Simulation summary

When a C-for-N substitution (next to 2 Hf, 2 Ti and 2 Zr) in orthorhombic ordered Hf0.25Zr0.5Ti0.25N (Cmmm) (25% C doping) is calculated with WC, the DOS near E_F (about ±0.4 eV) is 0.312 states/eV per atom.
We ran PBE on orthorhombic ordered In0.5Ga0.5B3Sb4 (Amm2) and found that its DOS near E_F (about ±0.4 eV) is 0.083 states/eV per atom and its energy of mixing ΔE_mix (reference states: InB3Sb4 and GaB3Sb4, both in space group Pmm2) is 7.574 meV atom⁻¹.
We ran rev-vdW-DF2 on Nb substituting for Mo (site 2 of 2) in TiMo3S8 (P-6m2) (8.33% Nb) and found that its DOS near E_F (about ±0.4 eV) is 0.233 states/eV per atom.
We ran r2SCAN on an Y-for-Zr substitution in monoclinic zirconium silicide (ZrSi2) (C2/c) (1/10 substitution) and found that its DOS near E_F (about ±0.4 eV) is 0.196 states/eV per atom.
We ran PBE+D3(BJ) on a Ti-for-Hf substitution in trigonal hafnium telluride (HfTe2) (P-3m1) (1/9 substitution) and found that its DOS near E_F (about ±0.4 eV) is 0.310 states/eV per atom.
When trigonal BaGa3Sn2 intermetallic (P-3m1) is calculated with PBEsol (remark: doubtful), the DOS near E_F (about ±0.4 eV) is 0.397 states/eV per atom.
When a neutral Au-site vacancy (site 1 of 4) in rhombohedral Au3Ag intermetallic (R-3m) (simulation box of 32 atoms) is calculated with r2SCAN (remark: doubtful), the DOS near E_F (about ±0.4 eV) is 0.334 states/eV per atom.
We ran rVV10 on a N-for-O substitution in romarchite (SnO) (1/16 substitution) and found that its DOS near E_F (about ±0.4 eV) is 0.106 states/eV per atom.
When tetragonal nickel cobalt sulfide (NiCo2S4) (I41/amd) is calculated with revPBE, the DOS near E_F (about ±0.4 eV) is 0.527 states/eV per atom.
We ran r²SCAN+rVV10 on a neutral O interstitial in Hf3Zr2N5 (R-3m) (40-atom cell) and found that its DOS near E_F (about ±0.4 eV) is 0.275 states/eV per atom.
We ran LDA on Si substituting for As in InAlAsSb (R3m) (14.3% Si) and found that its DOS near E_F (about ±0.4 eV) is 0.429 states/eV per atom.
When hexagonal molybdenum hafnium sulfide (MoHfS4) (P-6m2) is calculated with r2SCAN, the DOS near E_F (about ±0.4 eV) is 0.115 states/eV per atom.
When WSiC2 (P63mc) is calculated with LDA, the DOS near E_F (about ±0.4 eV) is 0.404 states/eV per atom.
We ran r2SCAN on a neutral Nb-on-Ta antisite (site 2 of 2) in TaNbN2 (Pmm2) (24-atom cell) and found that its DOS near E_F (about ±0.4 eV) is 0.072 states/eV per atom.
When monoclinic Hf4Zr2TiIrSi8 (Pm) is calculated with PBEsol, the DOS near E_F (about ±0.4 eV) is 0.411 states/eV per atom and the energy of mixing ΔE_mix (reference states: Hf4Ti3IrSi8 and Hf4Zr3IrSi8, both in space group Pm) is 8.251 meV atom⁻¹.
When tetragonal strontium palladium arsenide (SrPd2As2) (I4/mmm) is calculated with rSCAN, the DOS near E_F (about ±0.4 eV) is 0.420 states/eV per atom.